Computed values

Formula	Case	Theory	Remark	Result
a shorted capacitor of polar (Pca21) ZrO2 (001) between Mo(110) electrodes	8 cation planes thick, bcc Mo strained to fit the film, abrupt single-domain model, polarization counted from cubic fluorite, polarized from bottom to top, with one O moved from the film's outermost layer into the electrode at the top interface, one per 80 Å², neutral cell	PBEsol with a finer k-mesh on r²SCAN+rVV10 geometries	the same calculation in r2SCAN+rVV10 missed its lab check	film-to-electrode O transfer energy ΔE 2.10 eV
wurtzite ZnO, clean (10-10) surface	ordered monolayer of the phosphonic acid C11H25O3P (R-PO(OH)2 → RPO3H* + H*, R = undecyl, H* on a surface anion), 2.39 molecules/nm², 2 per cell	BEEF-vdW on rev-vdW-DF2 geometries	not checked against measurements; protons moved, so the layer isn't quite the equation's product	reaction energy per molecule relative to the uncoated surface and gas-phase molecules (negative = favorable) -3.66 eV